According to MACE-MPA-0 (machine-learned potential), wurtzite SnC (space group P63mc) (started as wurtzite) has a relative energy vs. the P63mc polymorph of 0.55 meV atom⁻¹.
At the GFN1-xTB (tight binding) level, orthorhombic WMo3Se8 (space group Pmm2) (+1.5% equibiaxial strain in (010)) shows a harmonic average of the effective mass of holes over crystal directions of 0.914 m₀, an elastic strain energy of 4.397 meV atom⁻¹ and a mean biaxial stress (tension positive) of 2.333 GPa.